[vdW-DF3-opt1] cubic MgMo₅Se₈ (F-43m, No. 216) (remark: doubtful: the gap is so narrow that the bands may be crossed or inverted): calculated lowest direct bandgap = 0.133 eV
[MVS] monoclinic BaAgBiS₃ (P2₁/m, No. 11): electron effective mass = 0.43 m_e
[DFT-LDA] Sc4LiCu2Zn (R-3m): formation energy from the elements = -0.16 eV/atom
[MACE-MPA-0 (machine-learned potential)] monoclinic LaLi₂BiS₄ (P2/m, No. 10): mean atomic volume = 22.5 Å³ per atom